Calculated properties

formula, symmetry, functional, remark, result
CuZr2O5, P-1, r2SCAN+U+rVV10, -, largest atomic moment 0.63 μB; magnetisation 0.00 T; lead of parallel spins over the best other order -98 meV per magnetic atom
CsTi15AlSn4Bi4, P-6m2, r2SCAN+rVV10, the magnetic order is undecided, largest atomic moment 0.53 μB; magnetisation 0.04 T; size of the spin polarisation at Fermi level 12 %
NiPt2Hg2, I4/mmm, r²SCAN, -, largest atomic moment 1.10 μB; magnetisation 0.00 T; size of the spin polarisation at Fermi level 0.00 %; lead of parallel spins over the best other order -6 meV per magnetic atom
Li8MgNi, P4mm, r²SCAN, the magnetic order is undecided, largest atomic moment 0.31 μB; magnetisation 0.01 T; size of the spin polarisation at Fermi level 3 %; lead of parallel spins over the best other order 1 meV per magnetic atom
BeZr2SiTe2, P-4m2, r²SCAN, the magnetic order is undecided, largest atomic moment 0.26 μB; magnetisation 0.00 T; size of the spin polarisation at Fermi level 0.00 %; lead of parallel spins over the best other order -1 meV per magnetic atom
Ta2VSe2S4, Cm, r2SCAN+rVV10, -, largest atomic moment 1.45 μB; magnetisation 0.00 T; lead of parallel spins over the best other order -33 meV per magnetic atom
Co5Pt4Ge, P4/m, r²SCAN, -, largest atomic moment 2.16 μB; magnetisation 0.98 T; size of the spin polarisation at Fermi level 58 %; lead of parallel spins over the best other order 44 meV per magnetic atom
CoMnO4, C2/c, r2SCAN+U, -, largest atomic moment 2.64 μB; magnetisation 0.00 T; lead of parallel spins over the best other order -5 meV per magnetic atom